DFT results

When the band of the rock of CH3 bonded to C (mixed with the twist of CH2 bonded to C and Si; wag of CH2 bonded to C and Si; the higher in wavenumber of 2 such; one mode per cell) at the reacting site before the step O-H* + O-Si(nPr)Cl2* → (O)2Si(nPr)Cl* + HCl (earlier: Si(nPr)Cl3 binds at O-H and loses Cl as HCl) on amorphous SiO$_{2}$ with 4.1 OH/nm² (in-plane cell area of 1.5 nm²) is calculated with rev-vdW-DF2 (remark: such values missed their lab check in r2SCAN+rVV10; one small patch, and a learned potential made the glass), the harmonic wavenumber is 1194 cm-1.